Simulation summary

1. gaseous Al(SiH3)2, name: bis(silyl)aluminium: ωB97M-V//ωB97X-D3(BJ) Al 3p share of the orbital emptied by vertical ionization 50 %, Al 3s share of the orbital emptied by vertical ionization 18 %, Si 3p share of the orbital emptied by vertical ionization 13 %, H 1s share of the orbital emptied by vertical ionization 9 %, share of the orbital emptied by vertical ionization that lies outside the free atoms' occupied shells 9 %, root-mean-square radius of the orbital emptied by vertical ionization 2.1 Å
2. gaseous AlMe2(NMe3), name: dimethyl(trimethylamine)aluminium: ωB97M-V//ωB97X-D3(BJ) Al 3p share of the orbital emptied by vertical ionization 51 %, Al 3s share of the orbital emptied by vertical ionization 22 %, C 2p share of the orbital emptied by vertical ionization 9 %, H 1s share of the orbital emptied by vertical ionization 6 %, share of the orbital emptied by vertical ionization that lies outside the free atoms' occupied shells 8 %, root-mean-square radius of the orbital emptied by vertical ionization 1.9 Å